We ran r2SCAN meta-GGA on Sr2HfPbO6 (I4/m) (using the Sr2HfSnO6 cell parameters) and found that its m_e* is 0.41 mₑ.
We ran vdW-DF2 on rock-salt BaSe (Fm-3m) (at 1.5 GPa) and found that its m_e* is 0.38 mₑ.
When ordered Cd0.5Zn0.5S (R3m) (uniaxial [0001] strain of -1.6%) is calculated with DFT (PBEsol), the m_e* is 0.14 mₑ.
We ran PBE+D3(BJ) on NaSbTe2 (R-3m) (uniaxially strained by +3.6% along [0001], zero transverse strain) and found that its m_e* is 0.13 mₑ.
We ran DFT (PBEsol) on ZnSiO3 (R32) (+4.5% uniaxial strain along [11-20], other dimensions held) and found that its m_e* is 0.30 mₑ.
We ran DFT (PBEsol) on MnSnTa2O8 (C2/m) and found that its m_e* is 0.73 mₑ.
When β-NaFeO2-type MgSiN2 is calculated with r2SCAN meta-GGA, the m_e* is 0.36 mₑ.
When ordered Sc0.8Ga0.2N (C2/m) ((100) in-plane biaxial strain of -1%) is calculated with DFT (PBE), the m_e* is 0.30 mₑ.
We ran DFT (PBEsol) on a sheet of HfZrSe4 (-1.2% uniaxial strain in its plane, at right angles to a shortest lattice vector) (remark: doubtful: the gap is so narrow that the bands may be inverted) and found that its m_e* is 0.27 mₑ.
When ordered Ca0.5Sr0.5ZrO3 (P4/mmm) is calculated with revTPSS, the m_e* is 0.50 mₑ.
We ran DFT-LDA on a two-dimensional (2D) nanosheet of BiSbSe3 and found that its m_e* is 0.10 mₑ.
We ran DFT (PBE) on LaYO3 (P3m1) and found that its m_e* is 1.03 mₑ.
We ran rSCAN on Ti2N2O (Cmc21) ((100) in-plane biaxial strain of -1%) and found that its m_e* is 0.94 mₑ.
We ran DFT (PBE) on ordered Cd0.5Mg0.5SnO3 (R3) ((11-20) in-plane biaxial strain of -2.4%) and found that its m_e* is 0.23 mₑ.
We ran GFN1-xTB (tight binding) on a sheet of Mo2S3Se (-0.75% uniaxial strain along a shortest lattice vector) and found that its m_e* is 0.55 mₑ.
We ran DFT (PBE) on Pb2ZrSnO6 (P4/mmm) and found that its m_e* is 0.28 mₑ.